Computed values

According to RPBE ΔSCF on r²SCAN+rVV10 geometries, a surface Ti atom (bonded to 8 Si, and to Cl and Si of the adsorbate; level with the adsorbate-free surface's top heavy atom; one of 2 alike) beside intact adsorbed SiCl2 on pristine (001) facet of C54-type TiSi<sub>2</sub> (adsorbed at a surface density of 0.64 × 10¹⁴ per cm²) (remark: its lab check passed, but had no case like this; the thin slab distorts; the surface is metastable, as it has a lower form; at best metastable, as a reacted form is lower) has a Ti 2p3/2 binding energy shift relative to the substrate peak of 0.45 eV.
According to PBEsol ΔSCF on r²SCAN+rVV10 geometries, a surface Ti atom (bonded to 5 N, and to N of the adsorbate; level with the adsorbate-free surface's top heavy atom) beside intact adsorbed Sn(NMe2)4 on pristine TiN(100) (adsorbed at a surface density of 0.86 × 10¹⁴ per cm²) (remark: its lab check passed, but had no case like this; at best metastable, as a reacted form is lower) has a Ti 2p3/2 binding energy shift relative to the substrate peak of 0.17 eV.
According to HSE06 ΔSCF on r²SCAN+rVV10 geometries, a surface Ti atom (bonded to 5 O, and to O of the adsorbate; 0.7 Å below the adsorbate-free surface's top heavy atom) beside intact adsorbed iPrOH on bare anatase TiO2(101) (coverage 0.86 per nm²) (remark: less sure for a transition metal in a compound) has a Ti 2p3/2 binding energy shift relative to the substrate peak of 0.03 eV.